FeHf3Mn2 (space group No. 123); DFT-PBEsol; volume: 15.1 A^3/atom